First-principles data

formula & symmetry & functional & compression modulus [GPa] \\
\hline
Sr$_2$Pt$_2$Cu & No. 71 & DFT (r2SCAN) & 77 \\
Zr$_3$N$_2$ & No. 167 & DFT (r2SCAN) & 206 \\
KSrAsO$_4$·8H$_2$O & No. 109 & DFT (r2SCAN) & 41 \\
Sc$_6$Ir$_5$Ag & No. 71 & DFT (r2SCAN) & 161 \\
HfZr$_2$NiPd$_3$As$_4$ & No. 6 & DFT (r2SCAN) & 136 \\
kambaldaite (NaNi$_4$(CO$_3$)$_3$(OH)$_3$·3H$_2$O) & - & r²SCAN+U+rVV10 & 71 \\
tetragonal MgTiCo2 & P4/mmm & DFT (r2SCAN) & 106 \\
TaNiPd & No. 63 & DFT (r2SCAN) & 225 \\
Pd$_3$CuZn$_2$ & No. 123 & DFT (r2SCAN) & 165 \\
C13H6O4S5 & Cm & r²SCAN+rVV10 & 13 \\
HfNiPtZn & I-4m2 & DFT (r2SCAN) & 183 \\
Ni$_3$Ir & No. 65 & DFT (r2SCAN) & 246 \\
Nb4ZnSi & P4/mcc & DFT (r2SCAN) & 185 \\
Rh$_4$PdPt$_4$ & No. 139 & DFT (r2SCAN) & 232 \\
Fe$_3$Pd$_3$Pt$_2$ & No. 65 & DFT (r2SCAN) & 199 \\
Zr2RuZn & P4/mmm & DFT (r2SCAN) & 146 \\